DFT results

amorphous InGaZnO4 (cooled at 270 K/ps), O atom (bonded to 4 Zn at 1.89 to 2.10 Å), defect-free, quenched sample 6 | HSE06 on r2SCAN geometries (remark: such values missed their lab check; a learned potential made the glass) | quadrupole coupling C_Q of ¹⁷O: -1.56 MHz